Computed values

* In2GaAs2Sb (space group P-3m1), (10-10) surface, 10.2 Å film: vdW-DF2 (remark: doubtful: it includes the strain energy of another functional's geometry) γ_surf -0.14 J m⁻²
* KIrF6 (space group R-3m), (11-20) surface plane, t_film = 11.4 Å: HSE IP 8.50 eV
* ZrWO4 (space group I41/amd): GGA-PBEsol C33 520.0 GPa, C44 100.5 GPa, Poisson's ratio (Voigt–Reuss–Hill average) 0.348, longitudinal wave speed c_L in a polycrystal 6.752 km/s, transverse acoustic velocity v_T in polycrystalline form 3.261 km/s, elastic Debye temperature θ_D 502.1 K
* δ-Al3Ni2, As-for-Al substitution (11-fold site), site fraction 1/18: r²SCAN lattice parameter along the a axis 4.006 angstrom, lattice parameter c 4.852 angstrom, mean distance between the dopant and its 11 nearest neighbours 2.670 angstrom, atomic volume change ΔΩ/Ω_0 0.006 %